Simulation summary

At the r2SCAN+rVV10 level, a surface O atom (bonded to 4 Mg, and to C of the adsorbate; 0.3 Å above the adsorbate-free surface's top heavy atom) beside intact adsorbed hexafluorobutadiene on clean MgO(100) surface (adsorbate coverage of 0.71 per nm²) (remark: at best metastable, as a reacted form is lower) shows a d$_{min}$(O–Mg) of 2.15 Å, a largest bond length d(O–Mg) of 2.36 Å and an O(surface)-C(adsorbate) bond distance of 1.35 Å.